| Crystal | Symmetry | System | Theory | Remark | Distance from Mg to B (the 4 nearest B) [Å] | Stretching force constant between Mg and B (the 4 nearest B) [eV/Å²] | Distance from Mg to P (the 6 nearest P) [Å] | Stretching force constant between Mg and P (the 6 nearest P) [eV/Å²] |
|---|---|---|---|---|---|---|---|---|
| zinc-blende BP | F-43m, No. 216 | interstitial Mg, charge +2 | GGA-PBEsol | from a small supercell, whose images affect the defect strongly | 2.08 | 8.8 | 2.38 | 7.0 |